Computed values

HISS predicts that an O vacancy with added 2 H near the interface of HfO2 on Si(001) (0.3 Å into the amorphous HfO2 from interface 1, the upper (001) face of Si against HfO2) (remark: one site in one model; the defect moves or rebonds away from this site; a nearby site is lower; the passivant doesn't stay bonded at the defect; its depth differs with its charge; not checked against measurements) has a passivation reaction energy (negative if exothermic) exchanging atoms with H2 molecules (Fermi level at mid-gap of Si) of -0.62 eV.

DFT-r2SCAN predicts that O vacancy with 2 added H atoms near the amorphous HfO2/amorphous InGaZnO4 interface (2.4 Å into the amorphous InGaZnO4 from interface 1) (remark: one site in one model; includes a wider rearrangement of the stack; a lower structure may be missing; the passivant doesn't stay bonded at the defect; not checked against measurements) has a passivation reaction energy (negative if exothermic) exchanging atoms with H2 molecules (Fermi level at mid-gap of amorphous InGaZnO4) of -3.20 eV.

HISS predicts that W_Ga + H near the interface of amorphous Al2O3 on amorphous InGaZnO4 (0.5 Å into the amorphous InGaZnO4 from interface 1) (remark: one site in one model; includes a wider rearrangement of the stack; the passivant doesn't stay bonded at the defect; not checked against measurements) has a passivation reaction energy (negative if exothermic) exchanging atoms with H2 molecules (Fermi level at mid-gap of amorphous InGaZnO4) of -1.02 eV.

DFT-HSE06 gives a Ge dangling bond (backed by three Ge) with added H near the interface of HfO2 on Ge(001) (0.6 Å into the Ge from interface 2, the lower (001) face of Ge against HfO2) (remark: one site in one model; a lower structure may be missing; not checked against measurements) a passivation reaction energy (negative if exothermic) exchanging atoms with H2 molecules (Fermi level at mid-gap of Ge) of -0.47 eV.

DFT-r2SCAN predicts that Sn_Ga + H near the interface of amorphous HfO2 on amorphous InGa3Zn2O8 (2.6 Å into the amorphous InGa3Zn2O8 from interface 1) (remark: one site in one model; includes a wider rearrangement of the stack; not checked against measurements) has a passivation reaction energy (negative if exothermic) exchanging atoms with H2 molecules (Fermi level at mid-gap of amorphous InGa3Zn2O8) of -1.98 eV.

DFT-r2SCAN predicts that oxygen-vacancy–hydrogen complex near the interface of an amorphous HfO2 film on amorphous In2O3 (5.4 Å into the amorphous HfO2 from interface 1) (remark: one site in one model; a nearby site is lower; a lower state of another sort isn't counted; a lower structure may be missing; the passivant doesn't stay bonded at the defect; includes a wider rearrangement of the stack; not checked against measurements) has a passivation reaction energy (negative if exothermic) exchanging atoms with H2 molecules (Fermi level at mid-gap of amorphous In2O3) of -2.80 eV.

DFT-HSE06 predicts that a Ga vacancy containing extra H near the interface of amorphous SiO2 on amorphous InGaZnO4 (2.6 Å into the amorphous InGaZnO4 from interface 1) (remark: one site in one model; includes a wider rearrangement of the stack; not checked against measurements) has a passivation reaction energy (negative if exothermic) exchanging atoms with H2 molecules (Fermi level at mid-gap of amorphous InGaZnO4) of -2.63 eV.

DFT-r2SCAN gives an O vacancy with added H near the interface of Al2O3 on GaN(0001) (0.8 Å into the amorphous Al2O3 from interface 1, the Ga face, (0001), of GaN against Al2O3) (remark: one site in one model; a lower structure may be missing; not checked against measurements) a passivation reaction energy (negative if exothermic) exchanging atoms with H2 molecules (Fermi level at mid-gap of GaN) of -0.85 eV.

DFT-r2SCAN gives a regular Si-Si bond with added 2 H near the interface of Si4O5N2 on Si(001) (1.0 Å into the Si from interface 1) (remark: one site in one model; not checked against measurements) a passivation reaction energy (negative if exothermic) exchanging atoms with H2 molecules (Fermi level at mid-gap of Si) of -0.06 eV.

DFT-HSE06 gives an undercoordinated Si site (three C neighbors, one dangling bond) to which H has been added near the boundary between SiO2 and 4H-SiC(11-20) (0.8 Å into the 4H-SiC from interface 1) (remark: one site in one model; a lower structure may be missing; this method missed its lab check) a passivation reaction energy (negative if exothermic) exchanging atoms with H2 molecules (Fermi level at mid-gap of 4H-SiC) of -1.60 eV.

DFT-HSE06 predicts that a regular Si-Si bond with added 2 H near the interface of SiO2 on Si(001) (model 2) (1.9 Å into the Si from interface 1) (remark: one site in one model; the defect moves or rebonds away from this site; not checked against measurements) has a passivation reaction energy (negative if exothermic) exchanging atoms with H2 molecules (Fermi level at mid-gap of Si) of -0.08 eV.

HISS gives W_Ga + H near the interface of amorphous Al2O3 on amorphous InGa3Zn2O8 (6.3 Å into the amorphous InGa3Zn2O8 from interface 1) (remark: one site in one model; includes a wider rearrangement of the stack; an unsure charge correction; not checked against measurements) a passivation reaction energy (negative if exothermic) exchanging atoms with H2 molecules (Fermi level at mid-gap of amorphous InGa3Zn2O8) of -3.17 eV.